Computed values

Crystal, Symmetry, Case, Method, Direction-averaged hole mass mh (harmonic mean) [m_e]
tetragonal scheelite BiVO4, I41/a, biaxially strained by +1.6% in the (001) plane, TASK, 1.181
InGaAl2P4, R3m, -, rSCAN, 0.323